First-principles data

Q: What does r²SCAN+rVV10 on rev-vdW-DF2 geometries give for an ordered monolayer of the carboxylic acid C5H10O2 (R-COOH → RCOO* + ½ H2, R = butyl) on bare Nb(110) (5.21 molecules per nm², 2 per cell) (remark: not checked against measurements; a carboxylate has bent over, and binds through its carbon too)?
A: The ΔE$_{rxn}$ per molecule (vs uncoated surface + gas, negative if favourable) is -3.54 eV.

Task: estimate the r²SCAN+rVV10 on rev-vdW-DF2 geometries result for an ordered monolayer of the carboxylic acid C19H38O2 (R-COOH → RCOO* + ½ H2, R = octadecyl) on bare Re(0001) surface (3.81 molecules per nm², 1 per cell) (remark: not checked against measurements).
Answer: ΔE$_{rxn}$ per molecule (vs uncoated surface + gas, negative if favourable) -3.03 eV and φ (uncoated substrate) 5.18 eV

Task: estimate the BEEF-vdW on rev-vdW-DF2 geometries result for an ordered monolayer of the phosphonic acid C11H25O4P (R-PO(OH)2 → RPO3H* + ½ H2, R = 11-hydroxyundecyl) on bare Ta(110) surface (5.21 molecules per nm², 2 per cell) (remark: not checked against measurements).
Answer: ΔE$_{rxn}$ per molecule (vs uncoated surface + gas, negative if favourable) -3.05 eV and φ (uncoated substrate) 5.01 eV

Q: What does BEEF-vdW on rev-vdW-DF2 geometries give for an ordered monolayer of the carboxylic acid C13H23F3O2 (R-COOH → RCOO* + ½ H2, R = 12,12,12-trifluorododecyl) on bare Au(111) surface (3.43 molecules per nm², 1 per cell) (remark: not checked against measurements; without the herringbone reconstruction)?
A: The ΔE$_{rxn}$ per molecule (vs uncoated surface + gas, negative if favourable) is -0.36 eV and the φ (uncoated substrate) is 5.35 eV.

Q: What does optB88-vdW on rev-vdW-DF2 geometries give for an ordered monolayer of the phosphonic acid C12H27O3P (R-PO(OH)2 → RPO3H* + ½ H2, R = dodecyl) on bare ZrN(100) (3.82 molecules per nm², 2 per cell) (remark: not checked against measurements)?
A: The ΔE$_{rxn}$ per molecule (vs uncoated surface + gas, negative if favourable) is -5.44 eV.

Q: What does rev-vdW-DF2 give for an ordered monolayer of C6H6O (R-OH → RO* + H*, R = phenyl, H* on a surface anion) on bare hexagonal La$_2$O$_3$(0001) (4.99 molecules per nm², 2 per cell) (remark: not checked against measurements; includes a rearrangement of the surface)?
A: The ΔE$_{rxn}$ per molecule (vs uncoated surface + gas, negative if favourable) is -1.65 eV and the reaction energy per unit area relative to the uncoated surface and gas-phase molecules (negative = favorable) is -8.2 eV/nm².

Q: What does rev-vdW-DF2 give for an ordered monolayer of the thiol C4H10S (R-SH → RS* + ½ H2, R = butyl) on bare Ti(0001) (4.49 molecules per nm², 1 per cell) (remark: not checked against measurements; r2SCAN+rVV10's magnetism here may be an artefact; without spin, though the layer may be magnetic)?
A: The ΔE$_{rxn}$ per molecule (vs uncoated surface + gas, negative if favourable) is -2.98 eV and the reaction energy per unit area relative to the uncoated surface and gas-phase molecules (negative = favorable) is -13.4 eV/nm².

Q: What does rev-vdW-DF2 give for an ordered monolayer of the amine C4H11N (R-NH2 → RNH2*, R = butyl) on bare TiN(100) (3.2 molecules per nm², 2 per cell) (remark: not checked against measurements)?
A: The ΔE$_{rxn}$ per molecule (vs uncoated surface + gas, negative if favourable) is -1.20 eV, the reaction energy per unit area relative to the uncoated surface and gas-phase molecules (negative = favorable) is -3.8 eV/nm² and the φ (uncoated substrate) is 3.19 eV.